fluorite-type SiO2 [#225]; PBE+D2 (remark: doubtful: it includes the strain energy of another functional's geometry); total energy with respect to the Cc structure 1192 meV atom⁻¹